With DFT (PBE), we obtain for the (001) surface of Mo (Im-3m) (11.1 Å film) a mean density of states in a window of roughly ±0.2 eV centred on EF of 0.997 states/eV per atom. With DFT (PBE), we obtain for the C1 N1 Nb1 Ti1(11-20) surface (R3m) (7.7 Å thick film) a mean density of states in a window of roughly ±0.2 eV centred on EF of 0.431 states/eV per atom. With DFT (PBE), we obtain for the (001) surface of Fe (Fm-3m) (13.6 Å film) (remark: doubtful) a mean density of states in a window of roughly ±0.2 eV centred on EF of 1.897 states/eV per atom. Calculations on the C1 N1 Ti4(100) surface (Cmmm) (10.6 Å thick film) with DFT (PBE) yield a mean density of states in a window of roughly ±0.2 eV centred on EF of 0.893 states/eV per atom. With DFT (PBE), we obtain for the Al2 Ti1(001) surface (I41/amd) (18.2 Å thick film) a mean density of states in a window of roughly ±0.2 eV centred on EF of 0.460 states/eV per atom. Calculations on the As3 Sn4(10-11) surface (R-3m) (10.6 Å thick film) with DFT (PBEsol) yield a mean density of states in a window of roughly ±0.2 eV centred on EF of 0.396 states/eV per atom. Calculations on the rock-salt vanadium(IV) carbide(001) surface (Fm-3m) (4.1 Å thick film) with DFT (PBEsol) yield a mean density of states in a window of roughly ±0.2 eV centred on EF of 0.485 states/eV per atom. With rVV10, we obtain for a freestanding sheet of Mo1 Se4 Ta1 (Cm) (1L) a mean density of states in a window of roughly ±0.2 eV centred on EF of 0.630 states/eV per atom. With DFT (PBEsol), we obtain for the (001) surface of FeB (Pnma) (7.9 Å film) a mean density of states in a window of roughly ±0.2 eV centred on EF of 0.664 states/eV per atom, a spin polarisation near the Fermi level of -47.08 % and a maximum local spin moment of 1.790 μ_B. With RPBE, we obtain for the zirconium monosulfide(110) surface (P4/nmm) (5.1 Å thick film) a mean density of states in a window of roughly ±0.2 eV centred on EF of 0.555 states/eV per atom. Calculations on the (11-20) surface of PdAuSn2 (P-3m1) (4.2 Å film) with DFT-LDA (remark: doubtful) yield a mean density of states in a window of roughly ±0.2 eV centred on EF of 0.352 states/eV per atom. Calculations on the C2 Mo1 Si1(11-20) surface (R3m) (4.7 Å thick film) with DFT (PBE) yield a mean density of states in a window of roughly ±0.2 eV centred on EF of 0.476 states/eV per atom. Calculations on the C3 Hf4 N2 Nb1(010) surface (Imm2) (9.0 Å thick film) with r2SCAN meta-GGA yield a mean density of states in a window of roughly ±0.2 eV centred on EF of 0.230 states/eV per atom. With DFT-LDA, we obtain for the Si4 Ta1 Ti1(010) surface (Amm2) (3.5 Å thick film) a mean density of states in a window of roughly ±0.2 eV centred on EF of 0.872 states/eV per atom. With r2SCAN+rVV10, we obtain for a sheet of MoReS4 (C2/m) (1 layer) a mean density of states in a window of roughly ±0.2 eV centred on EF of 0.535 states/eV per atom. Calculations on the (001) surface of Li2MnCoAs2 (P-4m2) (6.2 Å film) with DFT (PBE) (remark: doubtful) yield a mean density of states in a window of roughly ±0.2 eV centred on EF of 0.543 states/eV per atom, a spin polarisation near the Fermi level of -6.77 % and a maximum local spin moment of 2.450 μ_B. With DFT (PBEsol), we obtain for the CsCl-type ruthenium monoaluminide(110) surface (8.5 Å thick film) a mean density of states in a window of roughly ±0.2 eV centred on EF of 0.876 states/eV per atom. With DFT (PBEsol), we obtain for a (10-10) film of PtTe2 (about 14 Å thick, with S for the outermost Te) (remark: doubtful) a mean density of states in a window of roughly ±0.2 eV centred on EF of 0.500 states/eV per atom. Calculations on the (100) surface of TaW2Mo2 (C2/m) (19.4 Å film) with r2SCAN meta-GGA yield a mean density of states in a window of roughly ±0.2 eV centred on EF of 0.557 states/eV per atom. With DFT (PBE), we obtain for the (11-20) surface of hcp Ru (P63/mmc) (8.2 Å film) a mean density of states in a window of roughly ±0.2 eV centred on EF of 1.482 states/eV per atom. Calculations on Cu1 Ga1 Sb2 Se5 (P3m1) with PBE+D3(BJ) yield a mean density of states in a window of roughly ±0.2 eV centred on EF of 0.202 states/eV per atom. With DFT-LDA, we obtain for a (0001)-oriented film of Ag2 In3 (t ≈ 12 Å, outermost In atoms replaced with Al) (remark: doubtful) a mean density of states in a window of roughly ±0.2 eV centred on EF of 0.435 states/eV per atom. Calculations on the Al1 Ga2 Ta1(100) surface (I-4m2) (7.6 Å thick film) with DFT (PBE) yield a mean density of states in a window of roughly ±0.2 eV centred on EF of 0.489 states/eV per atom. Calculations on a (101) film of Hg (about 12 Å thick) with PBEsol+SOC yield a mean density of states in a window of roughly ±0.2 eV centred on EF of 0.239 states/eV per atom.